GGA-PBEsol predicts that a (110) film of La8Zn (about 8 Å thick ({100} on the underlying cubic axes)) has an electron work function of 2.98 eV.
GGA-PBEsol gives a neutral ruthenium-on-niobium antisite defect in TiNb$_2$Ru$_6$Al$_3$ (space group No. 139) (24-atom supercell, referenced to the pure elements) a formation energy E$_f$ of 2.17 eV.
SCAN+rVV10 predicts that a mercury-on-cadmium substitution in zinc-blende cadmium selenide (space group No. 216) (on 1 of 16 sublattice sites) (remark: doubtful: it includes the strain energy of another functional's geometry) has a substitution energy of 1.01 eV.
r2SCAN meta-GGA gives the (11-20) surface of Th2N2S (space group P-3m1) (4.0 Å film) an ionisation energy of 3.98 eV.
PBEsol+D3 gives Sb$_2$S$_2$Te (space group No. 166) (remark: doubtful: it relaxed to a cell whose proportions differ from the given one's by over 8%) a bulk elastic modulus of 53 GPa.
HSE06 hybrid DFT predicts that a neutral Br vacancy (4-fold site) in Li2FeBr4 (space group Cmmm) (28-atom cell) (remark: doubtful) has a calculated widest DOS gap near the Fermi level E$_F$ of 2.116 eV.
optB88-vdW gives a neutral palladium-on-tellurium antisite defect (site 3 of 3) in Pt$_3$PdTe$_8$ (space group No. 12) (36-atom supercell) (remark: doubtful: the cell, or its vacuum, may be too small for this result) a density of states within about 0.4 eV of the Fermi energy of 0.355 states/eV per atom.
r2SCAN meta-GGA predicts that molybdenum borocarbide (space group No. 63) has an E$_f$ of -0.31 eV per atom.